First-principles data

Q: What does HSE06 give for ThCr2Si2-type LaPd₂As₂?
A: The ΔE_f is -1.09 eV/atom.

Q: What does rVV10 give for FePS₃ (C2/m)?
A: The ΔE_f is -0.26 eV/atom.

Q: What does SCAN give for KInS2 (C2/c)?
A: The ΔE_f is -1.15 eV/atom.

Q: What does LDA give for Ba2BiInSe5 (Cmc21)?
A: The ΔE_f is -1.24 eV/atom.

Experimentally, NbI5 (phase not stated) has a formation enthalpy of -270.7 kJ/mol (298 K).
Q: What does HSEsol give for NbI₅ (P1̄)?
A: The ΔE_f is -0.50 eV/atom.

When SnCl2 (Pnma) is measured, the formation enthalpy is -333 kJ/mol (298 K).
Task: estimate the HSE06, corrected for spin-orbit coupling result for cotunnite-type SnCl₂ (Pnma).
Answer: ΔE_f -1.02 eV/atom

Experimentally, P4S3 (Pnma) has a formation enthalpy of -154.2 kJ/mol (298 K).
Task: estimate the r²SCAN result for alpha-P₄S₃ (Pnma).
Answer: ΔE_f -0.17 eV/atom

Q: What does r²SCAN0 give for α-NaSbS₂?
A: The ΔE_f is -0.82 eV/atom.